Computed values

Crystal, Symmetry, System, Method, Remark, E_form [eV atom⁻¹], experiment
Ge₃Se₄, "Pbam, #55", -, DFT (PBEsol), -, -0.2, -
Rh₃Ir₅, "I4̄m2, #119", -, PET-OMat-S (machine-learned potential), -, 0.0, -
SrHgS2O8, R-3, -, HSE06 hybrid DFT, doubtful: it includes the strain energy of another functional's geometry, -1.7, -
CaMgCoGa2, P4/mmm, -, PET-OMat-S (machine-learned potential), -, -0.2, -
Hf₂ZrSnS₈, "P1, #1", atomic ordering with P1 symmetry, rev-vdW-DF2, -, -1.4, -
BaMgAg, P4/nmm, -, DFT (PBEsol), -, -0.2, -
B11 TiAu, P4/nmm, -, optB86b-vdW, doubtful: it includes the strain energy of another functional's geometry, -0.5, -
HgAsP, "P3m1, #156", -, r2SCAN meta-GGA, doubtful: it relaxed to a cell whose proportions differ from the given one's by over 8%, 0.0, -
PdAu₂In₆, "C2/m, #12", atomic ordering with C2/m symmetry, r2SCAN meta-GGA, -, -0.4, -
CaS₂O₅, "C2/c, #15", -, r2SCAN meta-GGA, doubtful: it includes the strain energy of another functional's geometry, -1.9, -
SrNiS₃, "P6₃/mmc, #194", -, AM05, -, -1.0, -
pre-perovskite PbTiO3, I4/m, -, TPSS, doubtful: it includes the strain energy of another functional's geometry, -2.3, "PbTiO3 (distorted CaTiO3 type, P4mm): formation enthalpy -286.5 kcal/mol (298 K)"
Hf4GaSe8, F-43m, -, TPSS, doubtful: it includes the strain energy of another functional's geometry, -1.2, -
MgCdCu₃Al, "P6₃mc, #186", -, HSE06 hybrid DFT, -, -0.2, -
CoCu5, C2/m, -, OFR2, doubtful: it includes the strain energy of another functional's geometry, 0.1, -
Ti5Rh4Pt, P4/mmm, -, DFT (PBEsol), -, -0.8, -
ZnAl₂B₆, "P6/mmm, #191", -, PET-OMAD-S (machine-learned potential), -, 0.1, -
Ti₂TaAl, "P4/mmm, #123", -, DFT-LDA, doubtful: it includes the strain energy of another functional's geometry, -0.2, -
URuSn₅, "P4/mmm, #123", -, HSE06 hybrid DFT, doubtful: it includes the strain energy of another functional's geometry, -0.3, -
BaNi3Si, P4/nmm, -, DFT-LDA, doubtful: it includes the strain energy of another functional's geometry, -0.2, -
Ca₄Zn₂N₂BiSb, "P4/mmm, #123", -, DFT-LDA, doubtful: it includes the strain energy of another functional's geometry, -0.9, -
ScHfIn, P4/nmm, -, MACE-MPA-0 (machine-learned potential), -, -0.2, -
GeSb₄S₇, "P3̄m1, #164", -, vdW-DF3-opt1, -, -0.4, -
Zn3STe2, P3m1, -, MACE-MPA-0 (machine-learned potential), -, -0.5, -
AlGaS₃, "R3m, #160", -, PET-OMAD-S+D3(BJ) (machine-learned potential), -, -0.9, -
C₂H₁₂Tl₂N₂, "P2₁/c, #14", -, PET-MAD-S 1.6+D3(BJ) (machine-learned potential), -, 0.1, -
AuAlSTe, "I2₁2₁2₁, #24", -, HSE06 hybrid DFT, doubtful: it includes the strain energy of another functional's geometry, -0.5, -
Pt₂CoAl₃, "P4/mmm, #123", -, RPA@PBEsol, doubtful: it includes the strain energy of another functional's geometry, -0.8, -
CuAu-ordered copper aluminum disulfide, -, -, HSE06 hybrid DFT, doubtful: it includes the strain energy of another functional's geometry, -1.0, -
Sc₃HfCd₄, "P4/mmm, #123", -, optPBE-vdW, -, -0.2, -
Sr₃NbFe₂O₉, "P3̄m1, #164", -, optB86b-vdW, doubtful: it includes the strain energy of another functional's geometry, -2.6, -
In₂AlN₃, "P3̄m1, #164", -, PET-OMAD-S (machine-learned potential), -, -0.2, -